DFT results

GaCsS₂-mC16; QSGW with the vertex; bandgap Eg (QSGW + vertex): 5.43 eV; smallest direct gap in vertex-corrected quasiparticle self-consistent GW: 5.43 eV
Ti₈O₂N₃ (110) surface (C2/m, No. 12); r²SCAN; surface formation energy: 2.12 J/m^2
NiAs-type BaO (P6₃/mmc, No. 194); r²SCAN; atomic volume: 20.5 Å³ per atom
Rb2HfW3O12 (R-3m); a fit to the RPA's screening (on r²SCAN's bands); range-separation parameter of the model dielectric function: 1.27 Å⁻¹